[r2SCAN+rVV10] 0.25 ML O(hcp)/Ru(0001)-(2×2), Si atom (bonded to H, and to O and 2 Ru of the surface) of intact adsorbed SiH2, at a coverage of 0.99/nm² (remark: a bond of the surface opens): interatomic distance between bonded Si and H atoms = 1.49 angstrom, length of the Si-O bond to the substrate = 1.63 angstrom, d_min(Si_ads–Ru_surf) = 2.40 angstrom, longest Si–Ru bond length to the surface = 2.51 angstrom, vertical position with respect to the top non-H surface atom prior to adsorption = 0.8 angstrom
[r2SCAN+rVV10] TiN(111) with a full NH adlayer extending the nitrogen sublattice, Si atom (in C4H12NSi; bonded to 2 H and N, and to N of the surface) of the adsorbed product of the step N-H* + SiH2(NEt2)2 → N-SiH2(NEt2)* + HNEt2, at a coverage of 1.08/nm² (remark: an idealized termination; the product may have lower forms): interatomic distance between bonded Si and H atoms = 1.50 angstrom, interatomic distance between bonded Si and N atoms = 1.74 angstrom, length of the Si-N bond to the substrate = 1.70 angstrom, vertical position with respect to the top non-H surface atom prior to adsorption = 1.8 angstrom
[r2SCAN+rVV10] Cl-terminated Si0.5Ge0.5(100)-(2×1) (one Cl per dimer atom), Si atom (in C6H16NSi; bonded to 2 H and N, and to Cl of the surface) of reacted SiH3(NiPr2) (split into C6H16ClNSi (with Cl from the slab, with no bond to the surface) and H (on Ge)), at a coverage of 0.82/nm² (remark: one random arrangement of the alloy; other products may be lower): interatomic distance between bonded Si and H atoms = 1.48 angstrom, interatomic distance between bonded Si and N atoms = 1.70 angstrom, length of the Si-Cl bond to the substrate = 2.09 angstrom, vertical position with respect to the top non-H surface atom prior to adsorption = 1.8 angstrom